* tetragonal CuHg2BSe4 (I-4, no. 82): QSGW with the vertex minimum vertical gap Eg,dir at the vertex-corrected QSGW level 0.83 eV